FePbF6 (Fm-3m) by r2SCAN meta-GGA → E_form -2.4 eV per atom
PbCd₂Te₃ (Imm2) by GGA-PBEsol → E_form -0.3 eV per atom
NaLi₂Ac₃Sb₃H₃ (R3) by GGA-PBEsol → E_form -0.8 eV per atom
SiC₂As₄ (Pn3̄m) by GGA-PBEsol → E_form 1.8 eV per atom